## (001)-oriented silicon (2×1 surface, bare apart from the active site), band of the antisymmetric Si-H stretch of SiH2 bonded to two Si (one mode per cell) at the reacting site before the step SiH2* → Si* + H2(g) (bridging the two atoms of one dimer (Si and Si)), A_cell = 2.4 nm²
DFT (PBEsol) results
remark: not checked against measurements; rough, from few k-points
infrared band strength per cell, summed over the two in-plane axes: 79 km/mol